| Crystal | Symmetry | Functional | Result |
|---|---|---|---|
| YAu<sub>2</sub>Cd | Fm-3m, #225 | DFT (r2SCAN) | wavelength (dip in reflectance) 420 nm; reflectance (dip in reflectance) 35 % |
| K<sub>3</sub>Rh<sub>2</sub>IrO<sub>6</sub> | C2/m, #12 | DFT (r2SCAN) | volume 12.7 Å³ per atom |
| Bi<sub>2</sub>ZnPdO<sub>6</sub> | R3, #146 | DFT (r2SCAN) | shear modulus 37.2 GPa; Young's modulus 101 GPa; Poisson ratio 0.35; density 9.00 g/cm³; hydrostatic bulk modulus 110 GPa; universal anisotropy index 1.3 |
| Tl3Ba2UTe6 | C2/m | r2SCAN+rVV10 | largest spin moment within a sphere 1.75 μB |